Simulation summary

compound & system & theory & remark & Fermi contact term for ⁶⁹Ga [MHz] & ⁶⁹Ga anisotropic hyperfine parameter b (A∥ = a + 2b) [MHz] \\
\hline
GaN (gallium mononitride) & Co dopant on a Ga site, charge -1, spin 3/2, about C3v symmetry, nucleus: Ga with 4 N at 1.91 to 1.96 Å, 3.18 Å from the atom with the most spin, mean of 6 alike & PBEsol on HSE06 geometries & the isotropic part lacks core polarization & 3.90 & -0.66 \\